DFT results

Boltzmann equation in r2SCAN gives cristobalite-type BAsO4 [#82] (temperature: 300) an average lattice thermal conductivity at room temperature from the Boltzmann transport equation with r2SCAN of 42.59 W/mK, a lowest directional κL at room temperature (r2SCAN) of 37.5 W/mK, a max/min LTC anisotropy at room temperature (DFT-r2SCAN + BTE) of 1.20, a r2SCAN BTE mode-averaged phonon linewidth normalized by frequency at room temperature of 0.69 % and a ratio of coherence conductivity κc to total lattice thermal conductivity κL at room temperature (BTE with the r2SCAN functional) of 0.23 %. r2SCAN with independent particles and HSE06's gap gives tetragonal Ga2Se5 [#87] a polarization-dependent absorption edge shift of 0.23 eV, an independent-particle electronic dielectric constant of 10.65, a photovoltaic efficiency limit for an absorber thickness of 500 nm of 15.0 % and an absorption coefficient at 589 nm of 0.00 per μm. r²SCAN gives Cs6Ni3As2P4 [Cmcm] a bulk modulus B0 of 21 GPa. r2SCAN, intrinsic part, bands filled at 300 K predicts that orthorhombic Ta3Mo3N4 [#38] has a r2SCAN SHC of -198 ħ/e S/cm and a r2SCAN spin Hall conductivity with spin polarization parallel to the spin current of 328 ħ/e S/cm. the Boltzmann equation for a metal (on r2SCAN's electron-phonon coupling, with PBEsol's spin-orbit correction) predicts that Be4AsTe3 [I-42m] (spin-orbit: if heavy) has a resistivity due to phonon scattering at room temperature, calculated with the r2SCAN functional and any correction for spin-orbit interaction of 40.61 micro-ohm cm, a r2SCAN electron-phonon resistivity at room temperature in the lowest-resistivity direction, including any SOC correction of 40.48 micro-ohm cm, a ρ_max/ρ_min over directions (r2SCAN, SOC-corrected where applicable) of 1.00, an electronic mean free path ℓ at room temperature from r²SCAN, with any spin–orbit coupling correction included of 6.6 nm, a Drude scattering time τ at room temperature of 10.7 fs and a ρ(300 K) for 8 nm × 8 nm wire (r2SCAN, SOC-corrected where applicable) of 61.2 micro-ohm cm. r2SCAN+rVV10 gives monoclinic InGa2Se4 [#9] a lattice thermal conductivity along the a axis at room temperature from the Boltzmann transport equation with r2SCAN of 1.10 W/mK, a component of the lattice thermal conductivity tensor along b at room temperature (DFT-r2SCAN, BTE) of 1.25 W/mK, a c-axis lattice thermal conductivity at room temperature from the Boltzmann transport equation with r2SCAN of 1.16 W/mK, a phonon mean free path at which the normalized cumulative κL reaches 0.5 (BTE with r2SCAN, T = 300 K) of 78.0 nm, a mean κ_lat at room temperature with no phonon–isotope scattering (r2SCAN phonon BTE) of 1.19 W/mK and a four-phonon contribution to the total scattering rate of heat-carrying phonons at room temperature (BTE, r2SCAN) of 10.0 %. r²SCAN gives hexagonal SrWSiN4 [#173] a shear modulus μ of 48 GPa and a Young modulus of 122 GPa. PBEsol, with HSE06's band energies predicts that Bi2OS2 [P4/nmm] (carriers: holes) has an acoustic-phonon share of the inverse hole mobility 1/μh (nearest 5%) of 5 % and a hole DOS effective mass from the HSE06 band structure of 1.43 m_e. r²SCAN predicts that triclinic Rb4La2BiSbF16 [#1] has a volume per atom of 16.9 A^3/atom. HSE06 predicts that Li2CdPO3N [Pmn21] has a calculated band gap of 3.61 eV. HSE06 predicts that In4Se5 [C2] has a calculated minimum direct energy gap of 1.30 eV. Boltzmann equation in r2SCAN+U gives monoclinic Ca2V3O8 [#12] a relative contribution of phonon coherences to the lattice thermal conductivity at room temperature (BTE, r2SCAN+U) of 10.10 % and a mode-averaged phonon linewidth normalized by frequency at room temperature in r2SCAN with a Hubbard U correction of 3.5 %.